Simulation summary

Formula & Symmetry & Method & AlP–GaP mixing energy (F4̄3m endmembers as reference) [meV per atom] \\
\hline
AlGaP₂ (aluminum gallium phosphide) & P4̄m2 & revPBE & 2.126 \\